Simulation summary

A fluorine–fluorine defect pair (F_{O}–F_{O}) in cubic scandium sesquioxide (#206) (most stable geometry for each charge state) was studied in HSE06 (remark: the pair may not be bound; not checked against measurements), where its transition level above the valence band top at a hydrostatic volume change of -1.5% (+2/0) equals 5.037 eV, its transition level above the valence band top at a hydrostatic volume change of +1.5% (+2/0) equals 5.002 eV, its transition level above the valence band top at -2% biaxial strain in the (001) plane in the most favourable orientation (+2/0) equals 4.953 eV, its transition level above the valence band top at +2% biaxial strain in the (001) plane in the most favourable orientation (+2/0) equals 4.898 eV, its transition level above the valence band top at -1% strain under uniaxial stress along [110] in the most favourable orientation (+2/0) equals 5.008 eV and its transition level above the valence band top at +1% strain under uniaxial stress along [110] in the most favourable orientation (+2/0) equals 4.988 eV.

Within HSE06, a beryllium–carbon defect pair (Be_{B}–C_{As}) in cubic boron monoarsenide (most stable geometry for each charge state) (remark: the pair may not be bound; not checked against measurements) is found to have a transition level above the valence band top at a hydrostatic volume change of -1.5% (-1/-2) of 0.500 eV, a transition level above the valence band top at a hydrostatic volume change of +1.5% (-1/-2) of 0.506 eV, a transition level above the valence band top at -2% biaxial strain in the (001) plane in the most favourable orientation (-1/-2) of 0.414 eV, a transition level above the valence band top at +2% biaxial strain in the (001) plane in the most favourable orientation (-1/-2) of 0.335 eV, a transition level above the valence band top at -1% strain under uniaxial stress along [110] in the most favourable orientation (-1/-2) of 0.430 eV and a transition level above the valence band top at +1% strain under uniaxial stress along [110] in the most favourable orientation (-1/-2) of 0.448 eV.

Within HSE06, a carbon–magnesium defect pair (C_{B}–Mg_{B}) in c-boron nitride (most stable geometry for each charge state) (remark: not checked against measurements) is found to have a transition level above the valence band top at a hydrostatic volume change of -1.5% (0/-2) of 5.714 eV, a transition level above the valence band top at a hydrostatic volume change of +1.5% (0/-2) of 5.505 eV, a transition level above the valence band top at +2% biaxial strain in the (001) plane in the most favourable orientation (0/-2) of 5.182 eV, a transition level above the valence band top at -1% strain under uniaxial stress along [110] in the most favourable orientation (0/-2) of 5.558 eV and a transition level above the valence band top at +1% strain under uniaxial stress along [110] in the most favourable orientation (0/-2) of 5.477 eV.

Cd on Ga's site next to Fe on Ga's site in wurtzite GaN (P63mc) (in its lowest form at each charge) was studied in HSE06 (remark: the spin is unsure; its two charges lie on unlike sites or axes; not checked against measurements), where its transition level above the valence band top at a hydrostatic volume change of -1.5% (+1/0) equals 0.073 eV, its transition level above the valence band top at a hydrostatic volume change of +1.5% (+1/0) equals 0.077 eV, its transition level above the valence band top at +2% biaxial strain in the (001) plane (+1/0) equals 0.095 eV, its transition level above the valence band top at -1% strain under uniaxial stress along [100] in the most favourable orientation (+1/0) equals 0.001 eV and its transition level above the valence band top at +1% strain under uniaxial stress along [100] in the most favourable orientation (+1/0) equals 0.057 eV.

An aluminum–carbon defect pair (Al_{Si}–C_{Si}) in β-trisilicon tetranitride (most stable geometry for each charge state) was studied in HSE06 (remark: the pair may not be bound; the supercell may bias an open shell's anisotropy; its two charges lie on unlike sites or axes; not checked against measurements), where its transition level above the valence band top at a hydrostatic volume change of -1.5% (-1/-2) equals 4.814 eV, its transition level above the valence band top at a hydrostatic volume change of +1.5% (-1/-2) equals 4.438 eV, its transition level above the valence band top at -2% biaxial strain in the (001) plane (-1/-2) equals 4.708 eV, its transition level above the valence band top at +2% biaxial strain in the (001) plane (-1/-2) equals 4.517 eV, its transition level above the valence band top at -1% strain under uniaxial stress along [100] in the most favourable orientation (-1/-2) equals 4.618 eV and its transition level above the valence band top at +1% strain under uniaxial stress along [100] in the most favourable orientation (-1/-2) equals 4.585 eV.

Cobalt replacing tin in rutile tin(IV) oxide (#136) (most stable geometry for each charge state) was studied in HSE06 (remark: the supercell may bias an open shell's anisotropy; not checked against measurements), where its transition level above the valence band top at a hydrostatic volume change of -1.5% (0/-1) equals 1.244 eV, its transition level above the valence band top at a hydrostatic volume change of +1.5% (0/-1) equals 0.983 eV, its transition level above the valence band top at -2% biaxial strain in the (001) plane (0/-1) equals 1.330 eV, its transition level above the valence band top at +2% biaxial strain in the (001) plane (0/-1) equals 0.924 eV, its transition level above the valence band top at -1% strain under uniaxial stress along [100] (0/-1) equals 1.134 eV and its transition level above the valence band top at +1% strain under uniaxial stress along [100] (0/-1) equals 1.091 eV.

Within HSE06, a lanthanum–titanium defect pair (La_{Hf}–Ti_{Hf}) in tetragonal hafnium(IV) silicate (#141) (most stable geometry for each charge state) (remark: the supercell may bias an open shell's anisotropy; not checked against measurements) is found to have a transition level above the valence band top at a hydrostatic volume change of -1.5% (0/-1) of 0.927 eV, a transition level above the valence band top at a hydrostatic volume change of +1.5% (0/-1) of 0.931 eV, a transition level above the valence band top at -2% biaxial strain in the (001) plane (0/-1) of 0.973 eV, a transition level above the valence band top at +2% biaxial strain in the (001) plane (0/-1) of 0.902 eV, a transition level above the valence band top at -1% strain under uniaxial stress along [100] in the most favourable orientation (0/-1) of 0.961 eV and a transition level above the valence band top at +1% strain under uniaxial stress along [100] in the most favourable orientation (0/-1) of 0.946 eV.

Within HSE06, an arsenic–zinc defect pair (As_{Ga}–Zn_{Ga}) in gallium monoarsenide (most stable geometry for each charge state) is found to have a transition level above the valence band top at a hydrostatic volume change of -1.5% (+1/0) of 0.750 eV, a transition level above the valence band top at a hydrostatic volume change of +1.5% (+1/0) of 0.714 eV, a transition level above the valence band top at -2% biaxial strain in the (001) plane in the most favourable orientation (+1/0) of 0.672 eV, a transition level above the valence band top at +2% biaxial strain in the (001) plane in the most favourable orientation (+1/0) of 0.563 eV, a transition level above the valence band top at -1% strain under uniaxial stress along [110] in the most favourable orientation (+1/0) of 0.670 eV and a transition level above the valence band top at +1% strain under uniaxial stress along [110] in the most favourable orientation (+1/0) of 0.679 eV.